First-principles data

Ba3AlS4Cl (Pnma)
functional: r2SCAN+rVV10
remark: without LO-TO splitting
highest-frequency Γ mode without LO–TO splitting: 504 1/cm